{"compound": "bare Cu(111)", "system": "reaction tBuCOOH → C5H9O2* + H* (by C-H scission; tBuCOOH = pivalic acid), 0.88 nm² cell", "method": "r2SCAN+rVV10", "remark": "this method missed its lab check on barriers", "activation energy from the adsorbed state [eV]": 1.59, "ETS relative to the separated reactants [eV]": 0.76}
{"compound": "hydroxylated (0001) surface of α-quartz SiO₂ with 9.7 geminal Si-OH groups per nm²", "system": "etch step (*O)2SiF2 + CHF3(g) → (*O)SiF3 + *OCHF2 (CHF3 breaking the Si-O back bond), supercell cross-section 1.44 nm²", "method": "RPBE//r2SCAN+rVV10", "remark": "r2SCAN+rVV10 missed its lab check on barriers", "activation barrier relative to the adsorbed reactants [eV]": 3.76, "TS energy relative to isolated reactants [eV]": 3.78, "reverse barrier [eV]": 0.94}
{"compound": "Si(100)-(2×1), with one H on each dimer atom", "system": "reaction Si-H* + MoO2Cl2 → Si-(MoO2Cl2·H)*, 1.18 nm² cell", "method": "HSE06-D3(BJ)//r2SCAN+rVV10", "remark": "r2SCAN+rVV10 missed its lab check on barriers; a lower, reacted state exists", "activation energy from the adsorbed state [eV]": 0.70}
{"compound": "Al₀.₂₅Ga₀.₇₅N(0001):H", "system": "reaction H* + H* → H2(g) (recombinative desorption) at two neighbouring top atoms (Ga-H and Ga-H), H-covered to 0.75 monolayer, 1.04 nm² periodic surface cell", "method": "ωB97M-V//r2SCAN+rVV10", "remark": "r2SCAN+rVV10 missed its lab check on barriers; one random arrangement of the alloy", "barrier height [eV]": 2.85, "activation energy of the reverse reaction starting from the adsorbed products [eV]": 0.43}
{"compound": "β-Si3N4(0001) with 6.0 OH and 6.0 NH per nm²", "system": "etch step (*N)2(*NH)Si(OH) + HF(g) → (*N)2SiF(OH)···*NH2 (HF adding across the Si-N back bond (to *NH), with a neighbouring group of the surface as the proton's relay), 1.50 nm² cell", "method": "HSE06-D3(BJ)//r2SCAN+rVV10", "remark": "r2SCAN+rVV10 missed its lab check on barriers; the surface is metastable, as it has a lower form", "activation barrier relative to the adsorbed reactants [eV]": 1.18, "TS energy relative to isolated reactants [eV]": 0.69, "reverse barrier [eV]": 0.18}
{"compound": "AlN(0001) with 75% of the surface Al atoms bearing NH₂ and 25% bearing NH₃", "system": "reaction N-H* + MoO2Cl2 → N-MoOCl2(OH)*, simulation cell cross-section 1.00 nm²", "method": "rev-vdW-DF2//r2SCAN+rVV10", "remark": "r2SCAN+rVV10 missed its lab check on barriers; a higher saddle may lie on the way; includes a surface proton's move; other bonds change too; the polar slab has an unscreened field", "activation energy from the adsorbed state [eV]": 0.39}
{"compound": "otherwise clean Si(001)-2×1, with its top layer of Ge", "system": "reaction SiHCl* → Si* + HCl(g) (elimination from an adsorbed fragment; the group's Cl leaves with one of its own H atoms) bridging neighbouring atoms of two dimers in one row (Ge and Ge), 2.36 nm² cell", "method": "rev-vdW-DF2//r2SCAN+rVV10", "remark": "not checked against measurements; a lower path may exist; the products lie above the transition state; the saddle covers only part of the step", "activation energy from the start of the reaction path [eV]": 0.80, "overall energy barrier including desorption (largest rise from any state to a later one) [eV]": 1.55}
{"compound": "a-SiOCN (11 at.% H, Si₄₀O₄₀N₁₈C₁₀H₁₄ supercell)", "system": "reaction Si-C + NH3 → Si-NH2 + H-C of one molecule with one Si-C bond, at one 1.98 Å bond picked for a low transition state and for a low product, with the attacked Si bonded to 2 O, 1 N and 1 C, and the leaving C to 2 H and 2 Si at angles of 97°, 109° and 140° to the bond", "method": "PBE0-D3(BJ) on r2SCAN+rVV10 geometries", "remark": "barely checked against measurements; the glass is a bond-switching model; other bonds change too; probably about 0.2 eV too low, to judge by coupled cluster on molecules; includes the molecule's move from another atom, where it may react more easily", "transition-state energy above the molecule's lowest state beside the bond [eV]": 0.55}